Computed values

Formula & Space group & Case & Method & Remark & Result \\
\hline
rhombohedral Al4AgYGe2 & R-3m & (11-20) slab, 10.5 Å thick film & LDA & doubtful: it includes the strain energy of another functional's geometry & surface energy 1.19 J/m2 \\
tetragonal Ta2La2O5Se2 & I4/mmm & (101) slab, 8.0 Å thick film & r2SCAN & - & electron affinity 4.88 eV \\
monoclinic Pt2NiCoZr4 & Pm & - & r2SCAN & - & density 10.16 g/cm³; mean distance to the nearest neighbour 2.661 Å; lattice constant a 5.374 Å; lattice constant b 4.220 Å; lattice constant c 6.290 Å; β of the conventional cell 90.20 ° \\
monoclinic Pt10GeSi4 & C2/m & substitutional Cu impurity at the Pt site (next to 1 Ge, 6 Pt and 3 Si), x_Cu = 5% & BEEF-vdW & - & density of states within about 0.4 eV of the Fermi level 0.285 states/eV per atom \\
orthorhombic Ti2ZrHfAs2 & Cmcm & - & PBEsol & - & density of states within about 0.4 eV of the Fermi level 0.581 states/eV per atom; shear modulus (Hill average) 76.67 GPa; Young's modulus (Hill average) 196.8 GPa; Poisson's ratio (Hill average) 0.284; longitudinal speed of sound in a polycrystal 5.503 km/s; transverse speed of sound in a polycrystal 3.024 km/s \\
monoclinic AlGaMgSe2S2 & C2 & - & HSE06 & - & shear modulus (Hill average) 22.49 GPa; Young's modulus (Hill average) 57.08 GPa; Poisson's ratio (Hill average) 0.269; longitudinal speed of sound in a polycrystal 4.556 km/s; transverse speed of sound in a polycrystal 2.561 km/s; elastic Debye temperature 295.2 K \\
wurtzite GaN & P63mc & substitutional Co impurity at the Ga site, on 1 of 18 sublattice sites & r2SCAN & doubtful: the run may have ended in a false, metastable or unconverged electronic or spin state & substitution energy 2.85 eV \\
MnFe3Ni2 & P4mm & (110) surface, 8.0 Å film & MEAM (force field) & - & surface energy 1.89 J/m2 \\
tetragonal Fe7Si & I4/mmm & (100) slab, 3.9 Å thick film & HSE06 & - & work function 4.65 eV \\
monoclinic W6Ta5Hf & C2/m & neutral Ta on the W site (14-fold site), 24-site supercell & MS-PBEl & - & density of states within about 0.4 eV of the Fermi level 0.900 states/eV per atom \\
monoclinic Zn3Pd2Sr2 & C2/m & - & r2SCAN & - & lattice constant a 10.99 Å; lattice constant b 4.120 Å; lattice constant c 7.553 Å; density 6.358 g/cm³; mean distance to the nearest neighbour 2.723 Å; β of the conventional cell 116.9 ° \\
Mg5Zn4 & I4/mmm & Ga substituting for Zn, 1 in 12 & PBEsol & - & density of states within about 0.4 eV of the Fermi level 0.345 states/eV per atom \\